crystal	system	method	remark	Arrhenius activation energy E_a,des for desorption of the intact molecule, T = 400 °C [eV]	log10 of the molecular desorption rate constant in s⁻¹ at 250 °C	log10 of the molecular desorption rate constant in s⁻¹ at 400 °C	log10 of the molecular desorption rate constant in s⁻¹ at 550 °C
amorphous SiO2 with 4.1 OH per nm²	MoCl5 adsorbed on a full inhibitor layer of (tert-butyl)(dimethylamino)dimethylsilane (bound by SiMe2(tBu)(NMe2) + H* → SiC6H15* + C2H7N; 2.1 per nm²), 1.45 nm² cell	transition-state theory on HSE06-D3(BJ)//r2SCAN+rVV10	not checked against measurements; one patch of a glass that a learned potential made; the slab has a lower form; with estimated vibrations	0.71	9.6	11.2	12.2